Calculated properties

NaTb(SO4)2·H2O (space group P3121) by HSE06 (remark: 4f levels left out) -> calculated band gap 7.87 eV
orthorhombic magnesium hafnate (space group Pnma) by r2SCAN -> calculated band gap 5.18 eV
K2NbTe3O12 (space group R-3m) by r2SCAN -> calculated band gap 0.00 eV
triclinic K₂CeCuCl₈ (space group P1̄) by r2SCAN+U+rVV10 -> calculated band gap 1.27 eV
NaCeMo2O8 (space group I-4) by r2SCAN+U -> calculated band gap 1.30 eV
Ba2Zr6BBr17 (space group I4/m) by HSE06 -> calculated band gap 1.57 eV
monoclinic Ti₂Au₆In (space group C2/m) by r2SCAN -> calculated band gap 0.00 eV
cubic KRa₂IO₆ (space group Fm3̄m) by HSE06 -> calculated band gap 4.69 eV